compound  space group  method  transverse speed of sound in a polycrystal [km/s]  elastic Debye temperature [K]
NaLiMn2Cl6  R3  SevenNet-0 (machine-learned potential)  1.908  224.6